Task: estimate the PBE+D3 result for a nanosheet of In2GaS3 (remark: doubtful).
Answer: E_vac − E_VBM 6.08 eV

Task: estimate the RPBE+D3 result for a nanosheet of 4H-tin diselenide (3 layers).
Answer: calculated smallest direct gap 0.927 eV
Experimentally, SnSe2 (phase not stated) has a smallest direct gap of 1.97 eV (single crystal, 77 K, allowed direct transitions, n-type, optical absorption).

Task: estimate the DFT-PBEsol result for a nanosheet of Ta2Se3S.
Answer: electron work function 5.55 eV

Q: What does DFT-r2SCAN give for the v_{Hf}^0 defect in C15 HfV2 (24-atom cell)?
A: The D(E) averaged from about 0.4 eV below to about 0.4 eV above EF is 1.379 states/eV per atom.